Computed values

Q: What does r2SCAN+rVV10 give for a surface In atom (bonded to 5 O; 1.5 Å below the adsorbate-free surface's top heavy atom) beside the adsorbed product of the step O-H* + InMe3 → O-InMe2* + CH4 on hydroxylated cubic bixbyite In2O3(111) (3.4 bridging OH/nm²) (adsorbed at a surface density of 0.56 × 10¹⁴ per cm²) (remark: the product may have lower forms)?
A: The shortest bond length In-O is 2.10 Å and the longest bond length In-O is 2.27 Å.